Simulation summary

compound & case & functional & piezoelectrically stiffened longitudinal sound velocity along the c axis [km/s] \\
\hline
Fe-substituted wurtzite AlN (8.33% cation-site substitution) & fully relaxed, single Al$_{44}$Fe$_4$N$_{48}$ SQS & r²SCAN & 10.70 \\